Crystal	Symmetry	Functional	Atomic volume [A^3/atom]
TiIrO4	P21/c	MACE-MPA-0 (machine-learned potential)	10